First-principles data

PbCu2S2 (space group No. 139) by r²SCAN => second-order elastic constant C11 136.2 GPa, second-order elastic constant C12 41.11 GPa, second-order elastic constant C13 57.56 GPa, second-order elastic constant C33 122.8 GPa, second-order elastic constant C44 16.21 GPa
C5HfN8 (space group No. 82) by PET-OMat-S (machine-learned potential) => second-order elastic constant C11 136.2 GPa, second-order elastic constant C12 163.6 GPa, second-order elastic constant C13 84.16 GPa, second-order elastic constant C33 421.8 GPa, second-order elastic constant C44 47.66 GPa
LaYO3 (space group No. 156) by MACE-MPA-0 (machine-learned potential) => second-order elastic constant C11 186.0 GPa, second-order elastic constant C12 132.7 GPa, second-order elastic constant C13 80.82 GPa, second-order elastic constant C33 138.8 GPa, second-order elastic constant C44 62.38 GPa
Nb2Se5 (space group No. 139) by SevenNet-l3i5 (machine-learned potential) => second-order elastic constant C11 52.95 GPa, second-order elastic constant C12 55.29 GPa, second-order elastic constant C13 31.54 GPa, second-order elastic constant C33 44.51 GPa, second-order elastic constant C44 5.90 GPa
Ti4FeS8 (space group F-43m) by PET-OMat-S (machine-learned potential) => second-order elastic constant C11 50.97 GPa, second-order elastic constant C12 63.31 GPa, second-order elastic constant C44 -30.35 GPa
NaInH4 (space group No. 166) by PET-MAD-S 1.6 (machine-learned potential) => second-order elastic constant C11 46.47 GPa, second-order elastic constant C12 40.12 GPa, second-order elastic constant C13 23.90 GPa, second-order elastic constant C33 57.61 GPa, second-order elastic constant C44 28.56 GPa
Cd2AsCl (space group R-3m) by PET-OMAD-S (machine-learned potential) => second-order elastic constant C11 61.96 GPa, second-order elastic constant C12 51.35 GPa, second-order elastic constant C13 37.53 GPa, second-order elastic constant C33 62.68 GPa, second-order elastic constant C44 5.80 GPa
AuMnSb (space group No. 129) by MACE-MPA-0 (machine-learned potential) => second-order elastic constant C11 69.07 GPa, second-order elastic constant C12 74.42 GPa, second-order elastic constant C13 47.00 GPa, second-order elastic constant C33 84.17 GPa, second-order elastic constant C44 6.86 GPa
FePtNiGa (space group No. 216) by MACE-MPA-0 (machine-learned potential) => second-order elastic constant C11 146.5 GPa, second-order elastic constant C12 202.0 GPa, second-order elastic constant C44 68.41 GPa
Ru (space group Im-3m) by BLYP (remark: doubtful: the cell is unstable against strain in DFT) => second-order elastic constant C11 32.59 GPa, second-order elastic constant C12 347.4 GPa, second-order elastic constant C44 139.5 GPa
NaInO (space group No. 216) by PBE => second-order elastic constant C11 90.88 GPa, second-order elastic constant C12 16.42 GPa, second-order elastic constant C44 -19.89 GPa
bcc Co by PBE (remark: doubtful: the cell is unstable against strain in DFT) => second-order elastic constant C11 204.3 GPa, second-order elastic constant C12 205.3 GPa, second-order elastic constant C44 143.0 GPa
Na2O (space group Pn-3m), on the lattice of Ag2O by PET-OMAD-S (machine-learned potential) => second-order elastic constant C11 63.18 GPa, second-order elastic constant C12 64.00 GPa, second-order elastic constant C44 29.09 GPa
KNbS3 (space group No. 160) by PBE => second-order elastic constant C11 82.69 GPa, second-order elastic constant C12 35.91 GPa, second-order elastic constant C13 26.51 GPa, second-order elastic constant C33 64.24 GPa, second-order elastic constant C44 2.14 GPa
PtNi2Sn (space group Fm-3m) by SevenNet-l3i5 (machine-learned potential) => second-order elastic constant C11 152.4 GPa, second-order elastic constant C12 182.0 GPa, second-order elastic constant C44 56.21 GPa
TiCu (space group R-3m) by SevenNet-l3i5 (machine-learned potential) => second-order elastic constant C11 127.2 GPa, second-order elastic constant C12 102.7 GPa, second-order elastic constant C13 84.10 GPa, second-order elastic constant C33 145.8 GPa, second-order elastic constant C44 33.19 GPa